Task: estimate the DFT (r2SCAN) result for Sc4Pd5Pt4 (I4/m).
Answer: product of resistivity and electron mean free path along the least favourable axis 21.4 ×10⁻¹⁶ Ω m²

Q: What does DFT (r2SCAN) give for tetragonal CePt3Si (P4mm)?
A: The product of resistivity and electron mean free path along the least favourable axis is 19.3 ×10⁻¹⁶ Ω m².

Task: estimate the DFT (r2SCAN) result for tetragonal Sr4LaZn5 (P4/mmm).
Answer: product of resistivity and electron mean free path along the least favourable axis 25.7 ×10⁻¹⁶ Ω m² and spin polarization of the current -5 %

Q: What does DFT (r2SCAN) give for CaAlGe (P-6m2)?
A: The product of resistivity and electron mean free path along the least favourable axis is 84.9 ×10⁻¹⁶ Ω m².

Q: What does DFT (r2SCAN) give for orthorhombic SrAgAl (Pnma)?
A: The product of resistivity and electron mean free path along the least favourable axis is 38.2 ×10⁻¹⁶ Ω m².

Q: What does DFT (r2SCAN) give for trigonal YPdPt2Ga2 (P-3m1)?
A: The product of resistivity and electron mean free path along the least favourable axis is 20.2 ×10⁻¹⁶ Ω m².

Task: estimate the DFT (r2SCAN) result for tetragonal NiRh2Zn (P4/mmm).
Answer: product of resistivity and electron mean free path along the least favourable axis 11.7 ×10⁻¹⁶ Ω m²

Task: estimate the DFT (r2SCAN) result for ZrCuSn2 (P4/nmm).
Answer: product of resistivity and electron mean free path along the least favourable axis 20.6 ×10⁻¹⁶ Ω m²